{"compound": "ZnAsP", "space_group": "I212121, no. 24", "method": "r²SCAN", "average volume per atom [Å³/atom]": 20.0}
{"compound": "SrKI3", "space_group": "Cmcm, no. 63", "system": "under 8 GPa", "method": "r²SCAN", "calculated VBM–CBM gap [eV]": 3.75}
{"compound": "Ra2LaBiO6", "space_group": "R-3", "method": "optB88-vdW", "average volume per atom [Å³/atom]": 17.8}
{"compound": "H4PbNCl3", "space_group": "R3, no. 146", "method": "MS0", "calculated Eg^dir [eV]": 3.236}